crystal; space group; system; theory; remark; result; experiment
RbBrF6; R-3m; (11-20) surface, 7.8 Å film; PBEsol; -; conduction band minimum below the vacuum level 4.64 eV; -
Ba5Zn4Ga; P4/mmm; (110) surface, 5.6 Å film; PBEsol; -; workfunction 2.39 eV; -
(100) Pd₇Nb surface; I4/mmm, tetragonal; film 3.9 angstroms in thickness; PBEsol; -; workfunction 5.03 eV; -
Cu2GeTe3; Imm2; -; r2SCAN-L; -; N(E) within ~0.4 eV of E_F 0.229 states/eV per atom; -
(100) HfAsP surface; P4/nmm, tetragonal; film 10.7 angstroms in thickness; HISS; -; calculated band gap 0.00 eV; -
Ruddlesden–Popper Sn₂Ba₃O₇; -; hafnium-on-tin substitution, sublattice concentration 1/4; r2SCAN-L; -; "calculated widest band gap in the vicinity of the Fermi level 3.061 eV; calculated E_LUMO − E_HOMO 3.061 eV"; -
In₂B₅N₇; Cm, monoclinic; aluminum-on-boron substitution (site 4 of 5), sublattice concentration 1/15; PBE0-1/3; -; "calculated widest band gap in the vicinity of the Fermi level 3.179 eV; calculated E_LUMO − E_HOMO 3.179 eV"; -
Pt₂Hf₃Sc; -; slab cut parallel to the (110) plane, around 8 Å in thickness, indices relative to the ordered structure's axes, outermost Sc exchanged for Y; PBEsol; -; "mean NN distance 2.650 Å; vertical distance between the top and bottom atoms 7.455 Å; distance from a substituted site to the nearest host atom in the film 2.844 Å"; -
(101̄1) lonsdaleite silicon surface; -; 10.3 Å thick hydrogen-passivated film; HSE06; -; calculated band gap 1.43 eV; bulk Si (4H, P63/mmc): optical gap 1.2 eV (single crystal)
Zn₅Cd₂S₇; R3m, rhombohedral; neutral hydrogen interstitial defect, 42 atoms/cell; optPBE-vdW; doubtful: the moment doesn't fit the electron count, so bands are partly filled on this k-mesh; "net spin magnetic moment per cell 0.878 μB; highest spin moment of any atom 0.160 μB"; -
Hf6Zr2CN7; Pmmm; -; optB88-vdW; -; N(E) within ~0.4 eV of E_F 0.281 states/eV per atom; -
MoRh₂O₆; P4₂/mnm, tetragonal; -; LDA; -; N(E) within ~0.4 eV of E_F 0.415 states/eV per atom; -
Ta2W3TiC6; P4mm; Si substituting for C (next to 4 Ta and 2 W), 1 in 24; PBEsol; -; substitution energy E_sub 3.82 eV; -
PbSrK₂Ge₂O₇; P3, trigonal; -; LDA; doubtful: the cell and its end members may not have kept one structure; mixing enthalpy with respect to P3̄ K₂Pb₂Ge₂O₇ and P3̄ K₂Sr₂Ge₂O₇ 1.114 meV/atom; -
Ti3Ta3Si4; C2; neutral Ti vacancy (site 2 of 2), 30-atom cell, from the pure elements; r²SCAN; -; formation energy 3.93 eV; -
Sc8Se3S4; C2/m; neutral Sc vacancy (next to 3 S and 2 Se), 30-atom cell; PBEsol; -; N(E) within ~0.4 eV of E_F 0.492 states/eV per atom; -